orthorhombic BaBr2(100)/cubic C(100) by r²SCAN+rVV10 with HSE06 band edges => VBO (film − the substrate) -0.775 eV, CBO (film − the substrate) -0.888 eV
rhombohedral AlF3(10-14)/ReO3-type ScF3(110) by r²SCAN+rVV10 with HSE06 band edges => VBO (film − the substrate) -0.558 eV, CBO (film − the substrate) 1.40 eV
Fm-3m CaS(100) on Pnma Sb2Se3(100) by r²SCAN+rVV10 with HSE06 band edges => VBO (film − the substrate) -0.0905 eV, CBO (film − the substrate) 1.96 eV
cubic PbF2(110)/double perovskite Ca3WO6(10-1) by r²SCAN+rVV10 with HSE06 band edges => VBO (film − the substrate) -0.664 eV, CBO (film − the substrate) 0.145 eV
cubic KBr(100)/cubic RuSi(100) by r²SCAN+rVV10 with HSE06 band edges => VBO (film − the substrate) -3.14 eV, CBO (film − the substrate) 1.68 eV
R-3m NaScO2(0001) on P63mc Al4SiC4(10-10) by r²SCAN+rVV10 with HSE06 band edges => VBO (film − the substrate) -1.25 eV, CBO (film − the substrate) 2.60 eV
4H-CdBr2(0001) [4H polytype]/trigonal La2O2Se(0001) by r²SCAN+rVV10 with HSE06 band edges => VBO (film − the substrate) -3.37 eV, CBO (film − the substrate) -2.75 eV
cubic CaS(100)/cubic SrZrO3(100) by r²SCAN+rVV10 with HSE06 band edges => VBO (film − the substrate) 1.74 eV, CBO (film − the substrate) 0.291 eV